Simulation summary

argutite (germania), Ir incorporated on the Ge sublattice (IrGe); r²SCAN (remark: the spin is unsure); local moment on the Ir atom (charge 0, in its PAW sphere): 0.66 μB